According to HSE06 ΔSCF, an O atom (bonded to 3 Zr at 2.07 to 2.24 Å; 2.3 Å from the defect's centre; 4.7 Å into the amorphous ZrO2 from the other interface) at an O vacancy (charge +2; 5.5 Å into the amorphous ZrO2 from the interface) in a stack of a-ZrO₂ on a-Al₂O₃ (remark: atoms' shifts narrowly missed their lab check; one small model of the interface; includes a wider rearrangement of the stack) has an O 1s XPS peak shift toward higher binding energy from the average position inside the amorphous ZrO₂ before the defect is introduced of 0.46 eV.
According to rev-vdW-DF2, the band of the O-H stretch of OH bonded to Hf (one mode per cell) at the reacting site before the step O-H* + MoF6 → O-MoF5* + HF on hydroxylated (-111) face of monoclinic-phase HfO₂ with singly coordinated OH at 2.3 nm⁻² and bridging OH at 2.3 nm⁻² (A_cell = 1.3 nm²) (remark: such values missed their lab check in r2SCAN+rVV10; other bonds also changed, which the equation doesn't show) has a harmonic frequency of 3683 1/cm.
At the r2SCAN+rVV10 level, a chromium adatom on rhodium (100) (remark: this method missed its lab check on metal adatoms; the program warned about an electronic state; functionals disagree on its spin) shows an E_ad, free-atom reference (negative for exothermic adsorption) of -3.682 eV.
At the PBEsol ΔSCF on r2SCAN+rVV10 geometries level, a C atom (in C2HCoO2; bonded to O and Co; one of 2 alike) of the adsorbed product of the step Si-H* + CoCp(CO)2 → Si-Co(CO)2* + CpH on H-terminated Si(100)-(2×1) (one H per dimer atom) (at a coverage of 0.85/nm²) (remark: not checked against measurements; the product may have lower forms; less sure, as electrons probably drifted into a level that the hole pulls down) shows a core-level C 1s binding-energy shift (relative to C bonded to O and Co in gaseous CoCp(CO)2) of -2.02 eV.
According to DFT (r2SCAN), an O atom (bonded to 2 In and 1 Zn; to 3 In and 1 Zn without the defect; 3.99 Å from the defect) at an O vacancy (charge +2; the missing O was bonded to 3 In and 1 Zn; nearest metals Zn at 1.8 Å, In at 2.5 Å, In at 2.7 Å, In at 2.7 Å and Zn at 3.0 Å) in amorphous In-Zn oxide (In:Zn = 1:1) (remark: not checked against measurements; a learned potential made the glass; includes a lasting rearrangement of the glass; without the cell's charged background, about 0.2 eV higher per unit of positive charge; with the core hole its sign may differ) has an O 1s binding energy shift in the initial-state approximation, relative to the O mean in the pristine film of -0.26 eV and an initial-state oxygen 1s core-electron binding energy minus that of the same atom without the defect of -0.47 eV.
According to DD-PBE0 on HSE06 geometries, a complex of Hf replacing Si and As replacing Si in alpha-quartz silicon(IV) oxide [P3₂21] (charge 0, spin 1/2, about C1 symmetry, nucleus: Si with 4 O at 1.61 to 1.62 Å, 3.11 Å from the atom with the most spin) (remark: this charge is never the stable one; the isotropic part lacks core polarization) has a ²⁹Si Fermi contact term of -15.4 MHz and a ²⁹Si dipolar hyperfine coupling T (A∥ = a_iso + 2T) of -2.79 MHz.
According to HSE06 on r2SCAN+rVV10 geometries, zinc blende Al0.67Sc0.33N with Ca on 4.17% of the cation sites and Hf on 4.17% of the cation sites (stress-free, one quasi-random Al28Sc16Hf2Ca2N48 cell) (remark: not checked against measurements) has a valence-band maximum relative to that of the wurtzite phase, aligned at the anions of 0.15 eV and a ΔCBM vs. wurtzite, anion alignment of -0.50 eV.
According to RPBE//rev-vdW-DF2, the reaction RuO(chd)* → Ru(chd)* + O* on Ru(10-15) precovered with 11.8 O per nm² (1.35 nm² cell, chd: 1,3-cyclohexadiene) (remark: the layer rearranges into a higher form than its reference, and a lower one may exist; the search may have missed a lower arrangement of the layer; it binds differently on the clean surface) has a difference in gas-referenced transition-state energy between the covered and clean surfaces (covered − clean) of 2.75 eV.
According to DFT (r2SCAN), InAlP2 (P-4m2) with Cd on 3.12% of the In sites (3.4×10²⁰ cm⁻³) (ordered alloy, periodic array of neutral dopants, at the undoped r2SCAN lattice) (remark: not checked against measurements) has a SOC-induced change in E_VBM − E_F (undoped host, rigid-band approximation, same hole concentration) of 0.024 eV.
According to CCSD(T) with measured sublimation enthalpies, the reaction 1/3 [CuI]3(g) + SiH(CH3)3(g) → Cu(s) + SiI(CH3)3(g) + 1/2 H2(g) has an enthalpy of reaction at 298 K of -0.41 eV.
At the DFT (r2SCAN) level, an isolated 0.66 nm thick (0001) slab of tantalum disilicide (TaSi₂) [P6₂22] (number of atomic layers N = 3) (remark: this method missed its lab check on elements' work functions) shows a work function of 4.21 eV.
According to r2SCAN+rVV10//rev-vdW-DF2, ligand dissociation over Al-terminated Ni₂Al₃(10-11) (*Ni(CH₃CH(CH₃)NCHCHNC(CH₃)CH₃) → *Ni + *CH₃CH(CH₃)NCHCHNC(CH₃)CH₃) (remark: the same calculation in rev-vdW-DF2 missed its lab check) has an activation energy from the adsorbed reactant of 0.64 eV.
At the HISS level, Au replacing Ga in β-gallium sesquioxide (at the Ga site with 6 O neighbors (average distance 2.00 Å), spin moment 1 μB in the -1 charge state and 0 μB in the -2 charge state) (remark: it has rearranged away from the named sites; this method missed its lab check) shows a (−/2−) charge transition level above the VBM of 4.40 eV and a (−/2−) charge transition level below the CBM of 0.99 eV.
At the HSE06 on r2SCAN geometries level, an In atom (bonded to 6 O; 3.95 Å from the defect) at an O vacancy (charge +2; the missing O was bonded to 2 In and 1 Ga; nearest metals In at 2.5 Å, Ga at 2.6 Å, In at 2.6 Å, In at 3.2 Å and In at 3.5 Å) in amorphous oxide with a metal composition of In:Ga:Zn = 4:1:1 (remark: such values missed their lab check, which had only other elements; a learned potential made the glass) shows a ¹¹⁵In quadrupolar coupling constant C_Q of 284 MHz.
According to PBE0-D3(BJ)/SMD//B3LYP-D4, H₃PO₄-mediated Si–O bond scission in the SiO₂ model cluster Si(OH)₂F-OSi(OH)₃ in water (3 extra explicit H2O, [etchant] = 1 M, associative pathway) (remark: this method missed its lab check) has a Gibbs free energy of the reactant complex relative to the separated reactants at 25 °C of -6.6 kJ/mol and a Gibbs free energy of the first intermediate (adduct) relative to the separated reactants at 25 °C of 16.4 kJ/mol.
At the DFT (r2SCAN) level, an O atom (bonded to 2 In and 2 Zn at 1.97 to 2.25 Å) in amorphous In-Zn oxide (In:Zn = 1:3) (defect-free, quenched sample 7) (remark: such values missed their lab check; a learned potential made the glass) shows a ¹⁷O quadrupolar coupling constant C_Q of 1.57 MHz and an EFG asymmetry parameter η of 0.61.
At the ωB97M-V/SMD//B3LYP-D4 level, Si-O scission by HO₂⁻(aq) (no O-O scission in the anion, SiO₂ modeled as the cluster Si(OSiH₃)₃-OSiH₃) (3 extra explicit H2O, [etchant] = 1 M, associative pathway) (remark: this method missed its lab check) shows a Gibbs free energy of the reactant complex relative to the separated reactants at 25 °C of 28.5 kJ/mol, a Gibbs free energy change at 25 °C from the separated reactants to transition state 1 (Si-O bond-forming step) of 38.8 kJ/mol, a G_rel of the intermediate (adduct, 25 °C, separated reactants as reference) of 4.2 kJ/mol, a ΔG_TS2 (Si-O breaking + H transfer, T = 25 °C, relative to the free reactants) of 56.5 kJ/mol and a Gibbs free energy change from the separated reactants to the product complex at 25 °C of 22.3 kJ/mol.
At the ωB97M-V/C-PCM//B3LYP-D4 level, the HF-induced splitting of the Si–N bond in a water-solvated silicon nitride cluster (SiF₃-N(SiH₃)₂) (2 extra explicit H2O, [etchant] = 1 M, associative pathway) (remark: this method missed its lab check; the change with temperature is unreliable; ωB97M-V's Si-N barriers are far below those from measured etch rates) shows a log10 of the per-bond transition state theory rate in s⁻¹ at 80 °C in 1 M etchant of 5.0.
According to hybrid DFT (HSE06), vanadium (V, which isn't a vacancy) on Si's site in Si2N2O [Cmc21] (charge 0, spin 1/2, about C1 symmetry) has an integrated spin density summed over all N sites of 0.00 electrons, an integrated spin density summed over all O sites of 0.01 electrons, an integrated spin density summed over all Si sites of 0.03 electrons and an integrated spin density summed over all V sites of 0.96 electrons.
According to optB88-vdW//rev-vdW-DF2, H₂* → 2 H* on Cp-precovered Ir(111) (1.2 Cp/nm²) (lateral cell area: 1.61 nm²) (remark: not checked against measurements) has a ΔE_rxn (species adsorbed separately) of -0.79 eV.
According to DFT (r2SCAN), an In atom (with a share of the trapped electrons; neighbours O at 2.20, 2.20, 2.25, 2.29 and 2.37 Å; nearest metal In at 2.78 Å; 3.38 Å from the defect) at interstitial H (charge -1; as a hydroxyl; nearest metals In at 2.4 Å, Ga at 2.5 Å, In at 2.8 Å, In at 2.8 Å and In at 3.2 Å) in amorphous oxide with a metal composition of In:Ga:Zn = 2:1:1 (remark: not checked against measurements; a learned potential made the glass; it may ionize in a larger cell; metals trap two of the electrons, and in HSE06 such forms are almost never as stable as charge +1; includes a lasting rearrangement of the glass; without the cell's charged background, about 0.2 eV higher per unit of positive charge; with the core hole its sign may differ) has an In 1s binding energy shift in the initial-state approximation, relative to the In mean in the pristine film of -0.09 eV and an initial-state indium 1s core-electron binding energy minus that of the same atom without the defect of 0.03 eV.
At the DFT-PBEsol level, the band of the symmetric Al-C stretch of CH3 bonded to Al (3 modes per cell) at the reacting site after the step O-SiMe3* + Al2Me6 → O-Al2Me5* + SiMe4 (earlier: SiMe3(NMe2) binds at O-H and loses NMe2 as HNMe2) on hydroxylated α-Al2O3(0001), with 15.3 bridging OH per nm² (1.4 nm² cell) (remark: not checked against measurements; the product may have lower forms; less sure, as it couples to atoms that were held; rough, from few k-points) shows an in-plane IR intensity per cell (x + y) of 360 km/mol.
At the HSE06 ΔSCF level, an O atom (bonded to 2 Si at 1.61 to 1.62 Å with an angle of 136°; 3.6 Å from the defect's centre; 0.3 Å into the Si from the interface) at B on Si's site with added H (charge 0; 3.5 Å into the Si from the interface) in a stack of SiO₂/Si(001) interface (remark: atoms' shifts narrowly missed their lab check; one small model of the interface) shows a ΔBE (O 1s, same atom, with defect minus without) of 0.10 eV.
At the r2SCAN ΔSCF on HSE06 geometries level, an O atom (bonded to 1 Si at 1.62 Å and 1 Hf at 1.98 Å with an angle of 130°; 2.4 Å from the defect's centre; 1.5 Å into the amorphous SiO2 from the interface) at interstitial H (charge -1; 1.5 Å into the amorphous SiO2 from the interface) in a stack of a-HfO₂ on a-SiO₂ (remark: atoms' shifts narrowly missed their lab check; one small model of the interface) shows a ΔBE (O 1s, same atom, with defect minus without) of -2.49 eV.
According to DFT (LDA), antipolar orthorhombic (Pbca) Hf0.75Zr0.25O2 with Ga on 6.25% of the cation sites and compensating vacancies on 1.56% of the O sites (stress-free, one quasi-random Hf23Zr7Ga2O63 cell) (remark: not checked against measurements) has an energy relative to the polar orthorhombic Pca2_1 phase of -7.0 meV per formula unit.
According to hybrid DFT (HSE06), Co on Sn's site in rutile SnO2 [P42/mnm] (net spin 3 μB at charge 0 and 4 μB at charge -1, in a metastable form at charge 0) (remark: a lower electronic state was found) has a (0/−) charge transition level above the VBM of 0.82 eV and a (0/−) charge transition level below the CBM of 2.04 eV.
According to HISS, Ga on the As site in ZB gallium monoarsenide (N↑ − N↓ equivalent to 3 μB at q = +1 and 2 μB at q = 0) (remark: the spin is unsure; such barriers missed their lab check, and real ones can be far lower) has a nonradiative electron capture barrier in the Marcus approximation, charge state +1 before capture of 1.20 eV, a hole capture barrier E_b (classical, CCD, initial charge state q = 0) of 0.00 eV and a Marcus barrier for hole capture in charge state 0 of 0.00 eV.
At the rev-vdW-DF2//r2SCAN+rVV10 level, the etch step (*Ge)(*Si)GeF2 + HF(g) → (*Si)GeF3 + *GeH (HF breaking the Ge-Ge back bond; once the site has reacted with 1 HF) on Si0.5Ge0.5(100)-(2×1), with one H on each dimer atom (at the Ge that starts bonded to F at 1.75, F at 1.77, Si at 2.39 and Ge at 2.43 Å, whose 2.43 Å bond breaks, 1.22 nm² cell) (remark: r2SCAN+rVV10 missed its lab check on barriers; one random arrangement of the alloy) shows an activation energy from the adsorbed state of 1.88 eV, a transition-state energy relative to the separated reactants of 1.45 eV and a reverse activation energy of 1.38 eV.
According to DFT (r2SCAN), an isolated 0.8 nm thick (100) slab of copper dialuminide (CuAl₂) [I4/mcm] (atomic layers: 8, termination: Al on both faces, as-cut spacing to next Al layer: 1.09 Å, adsorbate: ordered N on top face, coverage: 3.5 atoms/nm², temperature: 300 K, transport direction: [001], projection: atomic spheres) (remark: partly reconstructed from the ideal cut) has a proportion of the total ballistic conductance G_bal in the nitrogen adlayer of 5.3 %, a relative contribution of atomic layer 1 from the top (aluminum) to the ballistic conductance of 6.6 %, a relative contribution of atomic layer 2 from the top (aluminum) to the ballistic conductance of 6.2 %, a relative contribution of atomic layer 3 from the top (copper) to the ballistic conductance of 20.5 %, a relative contribution of atomic layer 4 from the top (aluminum) to the ballistic conductance of 7.8 % and a relative contribution of atomic layer 5 from the top (aluminum) to the ballistic conductance of 8.9 %.
At the hybrid DFT (HSE06) level, Li on Ga's site next to interstitial F in wurtzite GaN [P63mc] (net spin 0 μB at charge -1 and 1 μB at charge -2) (remark: a lower electronic state was found; from an extrapolated curve; such values missed their lab check) shows a Franck–Condon shift d_FC in charge state -2, from the geometry of charge state -1 of 4.16 eV.
At the HSE06 on r2SCAN geometries level, an O atom (bonded to 3 Ga; 2.84 Å from the defect) at an O vacancy holding one H (charge +1; as H on metal; the missing O was bonded to 3 Ga; nearest metals Ga at 1.9 Å, Ga at 1.9 Å, Ga at 2.6 Å, In at 3.2 Å and Ga at 3.3 Å) in non-crystalline In-Ga oxide of metal composition In:Ga = 1:2 (remark: such values missed their lab check; a learned potential made the glass) shows a ¹⁷O quadrupolar coupling constant C_Q of 6.25 MHz.
According to r2SCAN-D4/SMD//B3LYP-D4, Ge-N scission by H₃PO₄ at an oxidized Ge nitride surface (aqueous, cluster model GeF₃-NHGe(OH)₃) (3 extra explicit H2O, [etchant] = 1 M, associative pathway) (remark: this method missed its lab check; no saddle was found, so a constrained structure stands in for it) has a G_rel of the Ge–O bond-forming, H-transfer transition state TS1 (25 °C, zero at separated reactants) of 17.2 kJ/mol.